Q: What does r²SCAN+rVV10 give for NpBiRb2Te4 (space group P2/m)?
A: The formation energy per atom is -1.07 eV per atom.

Q: What does r²SCAN+rVV10 give for ZrAg2K2S4 (space group C222)?
A: The formation energy per atom is -1.16 eV per atom.

Q: What does DFT-r2SCAN give for Al3Ho2Si2 (space group C2/m)?
A: The formation energy per atom is -0.59 eV per atom.

Q: What does DFT-r2SCAN give for ScPtGaSi (space group Amm2)?
A: The formation energy per atom is -0.91 eV per atom.

Task: estimate the DFT-r2SCAN result for AlTiPt2 (space group I4/mmm).
Answer: formation energy per atom -1.02 eV per atom

Task: estimate the DFT-r2SCAN result for Zn2Cu5Ni2 (space group Cm).
Answer: formation energy per atom -0.07 eV per atom

Q: What does r²SCAN+rVV10 give for TiLuO3I (space group C2/m)?
A: The formation energy per atom is -3.15 eV per atom.

Q: What does DFT-r2SCAN give for AlRh4Mg3Y16 (space group R3m)?
A: The formation energy per atom is -0.43 eV per atom.

Q: What does DFT-r2SCAN give for Mn5MgS8 (space group I-4m2)?
A: The formation energy per atom is -1.01 eV per atom.

Task: estimate the DFT-r2SCAN result for CaFe2Al9 (space group P6/mmm).
Answer: formation energy per atom -0.23 eV per atom

Q: What does DFT-r2SCAN give for CuNdGe2 (space group Cmcm)?
A: The formation energy per atom is -0.63 eV per atom.

Q: What does r²SCAN+rVV10 give for MgNa3Cs3I8 (space group R-3m)?
A: The formation energy per atom is -1.50 eV per atom.